With DD-r²SCANH, we obtain for NaInSTe (space group Cc) (at the lattice parameters of NaGaSTe) a calculated electronic band gap of 3.27 eV.
With HSE06, we obtain for RbInO2 (space group R-3m) a calculated electronic band gap of 3.63 eV.
Calculations on GaAl4P3As2 (space group R3m) with GW (G0W0@r²SCAN) yield a calculated electronic band gap of 1.77 eV.
Calculations on HfZrIn (space group I4mm) with N12 yield a calculated electronic band gap of 0.00 eV.